Calculated properties

amorphous HfO2 on an amorphous SiO2 substrate, Si atom (bonded to 3 O at 1.73 to 1.74 Å; 1.8 Å from the defect's centre; 3.2 Å into the amorphous SiO2 from the interface) at an O vacancy (charge -2; 3.1 Å into the amorphous SiO2 from the interface) in a stack | HSE06 hybrid DFT (remark: one small model of the interface) | intrinsic-atomic-orbital (IAO) charge of Si (ground state) 0.85 e
the gas-phase dissociative ionization e⁻ + Et2S → CH3CH2SCH2CH2⁺ (rearranged) + H + 2 e⁻, parent molecule: diethyl sulfide | ωB97M-V//ωB97X-D3(BJ) (remark: not checked against measurements) | thermochemical threshold energy at 0 K 10.31 eV
c-In2O3, calcium substitutional on indium (Ca_In), charge 0, spin 1/2, on the In site with 6 O at a mean 2.18 Å, about C1 symmetry, nucleus: In with 6 O at 2.13 to 2.20 Å, 2.16 Å from the atom with the most spin | DD-PBE0 on HSE06 geometries (remark: a lower, rearranged state exists; the isotropic part lacks core polarization) | isotropic ¹¹⁵In hyperfine coupling a -138 MHz | axial ¹¹⁵In hyperfine coupling b (A∥ = a + 2b) -3.34 MHz
gas-phase dissociative electron attachment e⁻ + 1,2,4,5-C6H2F4 → C6H2F3⁻ (SMILES Fc1[c]cc(F)c(F)c1) + F, parent molecule: 1,2,4,5-tetrafluorobenzene | B2GP-PLYP-D3(BJ)//ωB97X-D3(BJ) (remark: not checked against measurements) | thermochemical threshold energy at 0 K 3.10 eV
methylated amorphous SiO2 as a model for SiOCH, with 2.8 Si–CH3 nm⁻² and 1.4 OH nm⁻², reaction Ru(acac)2(CO)2 → Ru(acac)2(CO)* + CO (Ru(acac)2(CO)2 = bis(acetylacetonato)dicarbonylruthenium) at a full inhibitor layer of (dimethylamino)trimethylsilane (bound by SiMe3(NMe2) + H* → SiC3H9* + C2H7N; 0.7 per nm²), A = 1.45 nm², P = 10 Pa | transition-state theory on ωB97M-V//r2SCAN+rVV10 (remark: not checked against measurements; one patch of a glass that a learned potential made; the slab may have a lower form; with estimated vibrations) | log10 of the rate constant of the reaction from the adsorbed state in s⁻¹ (250 °C) -4.6
diamond-cubic Ge, substitutional ruthenium atom (Ru_Ge), charge state q = 0 | HSE06 hybrid DFT (remark: from a small supercell, whose images affect the defect strongly) | distance from Ru to Ge (the 4 nearest Ge) 2.38 Å | stretching force constant between Ru and Ge (the 4 nearest Ge) 9.6 eV/Å²
bare Ir(111), surface Ir atom (bonded to 9 Ir, and to Cl and Mo of the adsorbate; 0.1 Å above the adsorbate-free surface's top heavy atom; one of 2 alike) beside intact adsorbed MoCl5, coverage 0.98 per nm² | r2SCAN+rVV10 (remark: may be in another magnetic state) | shortest bond length Ir-Ir 2.70 Å | longest bond length Ir-Ir 2.79 Å | bond length Ir-Cl (to the adsorbate) 2.39 Å | bond length Ir-Mo (to the adsorbate) 2.83 Å
amorphous TiO2 with 4.1×10¹⁴ OH/cm², reaction C4H12NOSi* + H* → C4H13NOSi at a full inhibitor layer of bis(dimethylamino)dimethylsilane (bound by SiMe2(NMe2)2 + H* → SiC4H12N* + C2H7N; 2.0 per nm²), A = 1.46 nm² per cell | optB88-vdW//r2SCAN+rVV10 (remark: r2SCAN+rVV10 missed its lab check on layers' densities and losses; a higher saddle may lie on the way; one patch of a glass that a learned potential made) | activation barrier 0.87 eV
reaction TiF3(NH2)(g) + e⁻ → TiF3(g) + NH2⁻(g) | B2GP-PLYP-D3(BJ)//ωB97X-D3(BJ) (remark: not checked against measurements) | thermochemical threshold energy at 0 K 2.91 eV
gas-phase dissociation Ir(EtCp)(CO)⁺ → Ir(CO) + EtCp⁺ | ωB97M-V//ωB97X-D3(BJ) (remark: not checked against measurements; a ground state's spin is unsure) | dissociation energy at 0 K 4.48 eV
ZrO2 (space group P4_2/nmc), strontium substitutional on zirconium (Sr_Zr), each chemical potential set to the energy per atom of the pure element | rev-vdW-DF2 with HSE06 band edges (remark: not checked against measurements) | formation energy with Fermi level in mid gap 3.62 eV | most stable charge with Fermi level in mid gap -2 e
LaCo2B2 (space group I4/mmm), r²SCAN geometry | HSE06 hybrid DFT | mean Fermi velocity 5.66 ×10⁵ m/s
the gas-phase dissociative electron attachment e⁻ + In(CH2tBu)Cl2 → InCl2⁻ + CH2tBu | ωB97M-V//ωB97X-D3(BJ) (remark: not checked against measurements) | thermochemical threshold energy at 0 K -0.61 eV
cyclo[C(C(CH3)2)CHCHC(CH3)CHCH] adsorbate on the (0001) surface of ruthenium | rev-vdW-DF2 | shortest bond from adsorbate C to surface Ru 2.14 Å | longest C-C bond length within the adsorbate 1.52 Å
exchange reaction MoF6(g) + SiCl4(g) → MoClF5(g) + SiCl3F(g) | ωB97X-D3(BJ) | reaction entropy at 298 K and 1 bar 25.4 J/(mol K) | zero-point contribution to the reaction enthalpy 0.3 kJ/mol
second intermediate in the aqueous cleavage of the Si-Si bond of SiF-Si across the dimer of a nine-atom cage cut from Si(100) and capped with H (a cluster model of silicon) by HF2⁻, 3 further explicit waters, etchant at 1 mol/L, associative path; at this point: with the bond broken and a new group on the center | ωB97M-V/SMD//B3LYP-D4 | intrinsic atomic orbital charge on the central Si 1.16 e | intrinsic atomic orbital charge on the leaving Si -0.41 e
amorphous InGaZnO4 generated with a cooling rate of 270 K/ps, O atom (bonded to 2 In, 1 Ga and 1 Zn; 3.48 Å from the defect) at interstitial H (charge -1; as H on metal; nearest metals Zn at 1.6 Å, In at 1.8 Å, Ga at 2.5 Å, Zn at 3.0 Å and In at 3.2 Å) | r2SCAN meta-GGA (remark: not checked against measurements; a learned potential made the glass; usually not the lowest form at this charge; without the cell's charged background, about 0.2 eV higher per unit of positive charge; with the core hole its sign may differ) | initial-state O 1s binding-energy shift (relative to its element's mean in the defect-free film) -0.25 eV | initial-state O 1s binding-energy shift (relative to the same atom without the defect) -0.06 eV
decomposition of surface-bound BH2F to surface-bound BH2 and fluorine adatom on W(110) | RPBE//rev-vdW-DF2 | activation barrier from the adsorbed reactant 0.58 eV | energy of the transition state relative to the gas-phase reactant -1.12 eV
β-Si3N4 (space group P63/m), Au on Si's site, charge 0, spin 1/2, about C1 symmetry, nucleus: Si with 4 N at 1.69 to 1.74 Å, 1.69 Å from the atom with the most spin, the higher in isotropic coupling's size of 2 such | HSE06 hybrid DFT (remark: the ground state is unsure; the isotropic part lacks core polarization) | isotropic ²⁹Si hyperfine coupling a 12.8 MHz | axial ²⁹Si hyperfine coupling b (A∥ = a + 2b) -1.55 MHz
organosilicate glass (SiCOH) with CH2 as a quarter of its bridges (modelled as Si32C16O48H32), reaction Si-O + HCl → Si-Cl + H-O of one molecule with one Si-O bond, lowest found in a search over such bonds | r2SCAN on r2SCAN+rVV10 geometries (remark: the same calculation in r2SCAN+rVV10 missed its lab check on reaction energies; the glass is a bond-switching model) | reaction energy (from the free gas and the empty glass, negative if favourable) 0.27 eV
single N adatom on clean AlN(10-10) | r2SCAN+rVV10 | distance to the nearest N atom (at its lowest site) 1.47 Å | height above the clean surface's outermost atom (at its lowest site) 1.29 Å | Bader charge (at its lowest site) -0.77 e | magnitude of its Hirshfeld spin moment (at its lowest site) 0.74 μB
Ag at the Σ11 (113)[1-10] symmetric tilt grain boundary of fcc Rh, most open Rh substitutional site, solute coverage 1/0.84 nm⁻² | r2SCAN meta-GGA (remark: this method missed its lab check) | segregation energy from a substitutional site in bulk Rh (negative if bound) -0.37 eV
Al3Ta (space group I4/mmm), (103) surface, outer planes as cut: Al/Ta/Al/Al at depths of 0.0/0.6/1.1/1.7 Å, axes: 3.8 × 3.8 × 8.6 Å | r2SCAN+rVV10//rev-vdW-DF2 (remark: not checked against measurements) | surface energy (at mid-range chemical potentials) 3.00 J/m2
an adlayer of SiH on Mo(111), 1.2 nm² cell | rev-vdW-DF2 (remark: lies above a mixture of thinner and denser layers in rev-vdW-DF2) | work function (3.3 per nm²) 4.74 eV | mean Bader charge per adsorbate (3.3 per nm²) -0.51 e